Simulation summary

Formula & Symmetry & System & Method & Remark & Result \\
\hline
gas-phase reaction Mn(dmae)2 → Mn(dmae) + dmae & - & dmae: 2-dimethylaminoethoxo & ωB97M-V//PBE0-D3(BJ) & not checked against measurements; the functionals disagree widely & bond dissociation enthalpy at 298 K 436.7 kJ/mol; Gibbs energy of reaction at 298 K and 1 bar 374 kJ/mol; Gibbs energy of reaction at 500 K and 1 bar 329 kJ/mol; Gibbs energy of reaction at 700 K and 1 bar 284 kJ/mol \\
AlSb & - & interstitial Ta atom & r2SCAN+rVV10 with HSE06 band edges & a lower state may be missing & highest stable charge 2 e; lowest stable charge -1 e \\
BN & F-43m & C on N's site, charge -1, no free-carrier scattering, 1e20 defects/cm³ & HSE06 (partly with r2SCAN force constants) + T-matrix and Boltzmann transport & the same calculation in r2SCAN missed its lab check on dopants that give free carriers; the defect's scattering is probably a little low & lattice thermal conductivity at 300 K (with only the defect's force-constant change) 885 W/(m K) \\
cyclo[CH$_2$CH$_2$CHCHCH]* → CpH* + H* on Ru(0001) & - & - & rev-vdW-DF2 & this method missed its lab check & activation barrier from the adsorbed reactant 0.32 eV \\